Calculated properties

HfIrAu2 (P4/mmm) by vdW-DF3-opt2 -> volume 16.9 Å³/atom